Simulation summary

Crystal; System; Theory; Remark; Result
Br-terminated Si(100)-(2×1), one Br per dimer atom; "etch step (*Si)2SiBr2 → the surface without it + SiBr2(g) (SiBr2 leaving; once the site has reacted with 1 HBr), surface area of 1.18 nm² per cell"; r2SCAN+rVV10; "this method missed its lab check on desorption; includes the strain of a crowded layer"; "reaction energy (to the separated products) 2.32 eV; desorption energy of the gaseous product 0.54 eV"
Ru(0001), with a full layer of H in fcc hollows; "N atom (in C3H2CoNO4; bonded to H, O and Co, and to Ru of the surface) of reacted Co(CO)3(NO) (turned into C3HCoNO4 (with H from the slab, on H and Ru)), coverage 0.99 per nm²"; RPBE ΔSCF on r2SCAN+rVV10 geometries; "its lab check passed, but had no case like this; other products may be lower"; core-level N 1s binding energy (from the Fermi level, calibrated to one measured line) 399.32 eV
a-In–Ga–Zn–O with cation ratio In:Ga:Zn = 10:1:1; "O atom (neighbours In at 2.12 Å (which has 5 O), In at 2.18 Å (6 O), In at 2.26 Å (6 O); 2.78 Å from the defect) at interstitial H (charge -1; as H on metal; nearest metals In at 1.9 Å, In at 2.3 Å, In at 2.9 Å, Ga at 3.1 Å and Ga at 3.4 Å)"; LAK ΔSCF on r2SCAN geometries; "not checked against measurements; a learned potential made the glass; usually not the lowest form at this charge; without the cell's charged background, about 0.2 eV higher per unit of positive charge"; core-level O 1s binding-energy shift (relative to its element's mean in the defect-free film) -0.41 eV
the reaction PH3* → PH2* + H* on Al/Rh-terminated RhAl(110); -; RPBE//rev-vdW-DF2; not checked against measurements; reaction energy (each species adsorbed separately) -0.49 eV